1. BiCd2Ag3O6 (C2/m), -3% equibiaxial strain in (010): MACE-MPA-0 (machine-learned potential) volume per atom 16.2 Å^3/atom
2. SnAlNaTeSe3 (P1), at 6 GPa: PBEsol volume per atom 23.8 Å^3/atom